Within SevenNet-0 (machine-learned potential), trigonal Al2CaSi2 [P-3m1, no. 164] (remark: without LO-TO splitting) is found to have a maximum zone-center phonon frequency (no LO-TO splitting) of 345 cm⁻¹.
GeSi2O6 [C222] was studied in DFT (r2SCAN), where its calculated lowest direct bandgap equals 5.322 eV.
SrAl2NbO6 [I-42m] was studied in AM05, where its density of states within about 0.2 eV of the Fermi energy equals 0.496 states/eV per atom.
Within DFT (r2SCAN), monoclinic ordered InP0.4As0.2Sb0.4 [Cm, no. 8] is found to have a heat of formation of -0.29 eV atom⁻¹.
trigonal FeVC [P3m1, no. 156] was studied in DFT-PBE, where its density of states within about 0.2 eV of the Fermi energy equals 0.982 states/eV per atom, its average vF equals 2.242 10⁵ m/s, its near-EF spin polarization equals 9.84 % and its maximum local spin moment equals 0.898 Bohr magnetons.
Ag3Sn [Fm-3m] was studied in LAK, where its density of states within about 0.2 eV of the Fermi energy equals 0.214 states/eV per atom and its average vF equals 12.69 10⁵ m/s.
Within PW91, HfTi [Pm-3m] is found to have a density of states within about 0.2 eV of the Fermi energy of 2.144 states/eV per atom and an average vF of 3.048 10⁵ m/s.
Within hybrid DFT (HSE06), orthorhombic Ti2SiO6 [C222, no. 21] is found to have a calculated Eg of 5.26 eV.